TASK on r2SCAN geometries predicts that InGaZnO4 (R3m) with Ta on 25% of the In sites (3.1×10²¹ cm⁻³) (crystal with Ga and Zn in separate layers, periodic array of neutral dopants, at the undoped r2SCAN lattice, no spin-orbit coupling) (remark: not checked against measurements; dopant states pin the Fermi level, so the carrier count is an estimate) has a mean energy of the minority-spin Ta d level in the conduction band (above the valence band edge) of 5.91 eV, a bottom of the minority-spin Ta d level in the conduction band (above the valence band edge) of 4.99 eV, a top of the minority-spin Ta d level in the conduction band (above the valence band edge) of 7.43 eV, a filling of the minority-spin Ta d level in the conduction band of 0.0 % and a share on Ta of the minority-spin Ta d level in the conduction band of 51 %.